Computed values

compound  system  theory  remark  ¹⁷O C_Q [MHz]
amorphous In-Ga-O with In:Ga = 1:2  O atom (bonded to 3 Ga at 1.81 to 1.99 Å), pristine, quenched model 6  r2SCAN with semicore states  such values missed their lab check; a learned potential made the glass  3.14